Crystal & Symmetry & Functional & Lattice constant a [Å] & Lattice constant c [Å] & Density [g/cm³] & Mean distance to the nearest neighbour [Å] \\
\hline
CsLiN$_2$Sn & P-4m2, No. 115 & DFT-PBEsol & 3.743 & 6.778 & 5.010 & 2.299 \\